Simulation summary

[transition-state theory on rev-vdW-DF2//r²SCAN+rVV10 (no better than guessing on published processes)] clean Mo(110) vs. amorphous Ta₂O₅ with 4.7 OH/nm², initial uptake of tricarbonyl(cycloheptatriene)molybdenum with no inhibitor, precursor supplied at 10 Pa (remark: this method missed its lab check on sticking probabilities; first steps on ideal surfaces, not a film's selectivity; one patch of a glass that a learned potential made; the limits are for a further step that takes 1 s or no time; the slab has a lower form; this approach missed its lab check on selectivity; uptake on Mo(110) may be too high): minimum log10 ratio of the uptake rate on Mo(110) to that on Ta₂O₅ at 150 °C = 6.3, minimum log10 ratio of the uptake rate on Mo(110) to that on Ta₂O₅ at 250 °C = 6.2, minimum log10 ratio of the uptake rate on Mo(110) to that on Ta₂O₅ at 350 °C = 6.2, upper limit of log10(R_Mo(110)/R_Ta₂O₅) for uptake at 150 °C = 10.5, upper limit of log10(R_Mo(110)/R_Ta₂O₅) for uptake at 250 °C = 11.8, upper limit of log10(R_Mo(110)/R_Ta₂O₅) for uptake at 350 °C = 11.0